Experiment gives BaDy2CuO5 (Pnma) a static permittivity of 14.9 (ceramic, at 10.56 GHz). revPBE+D3 gives green phase BaDy2CuO5 an ε_s of 20.6.
Experiment gives NaIO4 (I41/a) a static permittivity of 6.3 (scheelite structure, polycrystal, 298 K). r2SCAN predicts that scheelite-type sodium metaperiodate has an ε_s of 8.1.
When CaO (Fm-3m) is measured, the static permittivity is 11.8 (NaCl type). r2SCAN0 gives burnt lime (CaO) an ε_s of 12.5.
Experiment gives Mg4Ta2O9 (P-3c1) a static permittivity of 14 (ceramic, at microwave frequency, sintered at 1200 C). revPBE+D3 predicts that corundum-type Mg4Ta2O9 in P-3c1 has an ε_s of 12.3.